First-principles data

Within PBEsol+DMFT, NbW (Cmmm) is found to have a largest lasting moment of a d shell in the paramagnet of 0.056 μB, a largest instantaneous moment of a d shell of 1.710 μB and a mass enhancement of the quasiparticles of 1.044. Within HSE06, Ta₈Zr₃Nb (C2/m) is found to have an energy of formation of 0.11 eV/atom. Within HSE06+BSE, K₃HCl₂ (P3̄m1) (uniaxial strain ∥ [112̄0]: -1.5%) is found to have a binding energy of the lowest direct exciton of 1.667 eV, an energy of the lowest bright exciton of 3.637 eV and a refractive index at 589 nm with excitons of 1.792. Ti2PdAg (Fm-3m) (on the lattice of Sc2PdAg) was studied in BEEF-vdW, where its density of states within about 0.2 eV of the Fermi level equals 1.304 states/eV per atom, its mean Fermi velocity equals 2.449 10⁵ m/s, its spin polarisation near the Fermi level equals 33.91 % and its largest spin moment on one atom equals 0.935 μB.